DFT-HSE06 run on orthorhombic AlCdInO4 (space group No. 63) finished: theoretical energy gap = 2.85 eV
DFT-HSE06 run on trigonal Li4N4TiZr (space group No. 164) finished: theoretical Eg (direct) = 2.46 eV, theoretical band gap with SOC = 2.13 eV